Calculated properties

one H2 molecule on free-standing graphene with a single C vacancy (in its physisorption well) was studied in r²SCAN+rVV10 (remark: the molecule can also react with the sheet), where its maximum displacement magnitude u_max among sheet atoms equals 0.01 Å and its net spin moment equals 2 μB.
Within r²SCAN+rVV10, one N2 molecule on free-standing monolayer 1H-MoS2 with one Mo vacancy (in its physisorption well) is found to have a maximum displacement magnitude u_max among sheet atoms of 0.01 Å and a net spin moment of 0.00 μB.
Within r²SCAN+rVV10, one Ar atom on defective freestanding ML h-BN (single V_B) (at the transition state for passing through) is found to have a maximum displacement magnitude u_max among sheet atoms of 1.25 Å, a distortion energy of the sheet of 2.20 eV, a net spin moment of 1 μB, a size of the largest atomic moment that opposes the main one (in its PAW sphere) of 0.59 μB and a size of the largest atomic moment (in its PAW sphere) of 0.62 μB.
Within r²SCAN+rVV10, one HF molecule on free-standing nanoporous monolayer h-BN (one six-atom ring removed, 6 rim atoms each terminated by one H) (in its physisorption well) is found to have a maximum displacement magnitude u_max among sheet atoms of 0.25 Å and a net spin moment of 0.00 μB.